Q: What does HSE06 give for the (10-10) surface of Zr2Ni4GaSb (space group P-3m1) (10.7 Å film)?
A: The work function is 3.5 eV.

Q: What does SG4 give for a thin film exposing the (112̄0) face of intermetallic W₂Al (about 13 Å thick ({110} on the underlying cubic axes), with Pt for the outermost Al)?
A: The work function is 5.0 eV.

Task: estimate the r2SCAN result for the (110) face of cerium silicide Ce₂Si₇ (space group Cmmm, orthorhombic) (5.7 Å film).
Answer: surface energy 1.1 J/m2

Task: estimate the r2SCAN result for In substituting for Ga (3-fold site) in BaMg2Ga6 (space group Immm) (1 in 24).
Answer: lattice constant a 4.346 Å, lattice constant b 7.716 Å, lattice constant c 12.02 Å, mean distance from the doped site to its 3 nearest neighbours 2.640 Å and change in volume per atom 1.678 %

Q: What does PBEsol give for the neutral Mg_Y defect in magnesium yttrium aluminum nitride MgY₂AlN (space group P4/mmm, tetragonal) (40-atom cell, from the pure elements)?
A: The formation energy is 1.5 eV.

Q: What does HSE06 give for the (100) face of intermetallic U₂W (space group I4/mmm, tetragonal) (8.5 Å film)?
A: The density of states within about 0.2 eV of the Fermi level is 0.891 states/eV per atom.

Task: estimate the HSE06 result for the lanthanum aluminum iodide La₃Al₂I₂ (space group P1̄, triclinic).
Answer: density of states within about 0.4 eV of the Fermi level 0.461 states/eV per atom

Task: estimate the HSE06+D3(BJ) result for Hf2ZrNbS8 (space group P3m1).
Answer: density of states within about 0.4 eV of the Fermi level 0.165 states/eV per atom